RbTlSe3(010) slab [Cmc2_1, #36] by DFT-r2SCAN → ionisation energy 3.65 eV
Ca2Hf7O16(11-23) slab [R-3, #148] by DFT-r2SCAN → ionisation energy 6.71 eV
magnesium boronitride (Mg3BN3) [P6_3/mmc, #194], (10-10) facet by DFT-r2SCAN → ionisation energy 3.78 eV
ordered In0.75Al0.25P(102) slab [I-42m, #121] by DFT-r2SCAN → ionisation energy 5.58 eV
La3AgSnS7 [P63], (10-10) surface by r2SCAN+rVV10 → ionisation energy 5.83 eV
Pr3HoO6(21-34) slab [R-3, #148] by DFT-r2SCAN (remark: 4f levels left out) → ionisation energy 4.29 eV
BaGeTeO6(11-22) slab [P312, #149] by r2SCAN+rVV10 → ionisation energy 6.58 eV
Bi2OS2(100) slab [C2/m, #12] by r2SCAN+D4 → ionisation energy 5.43 eV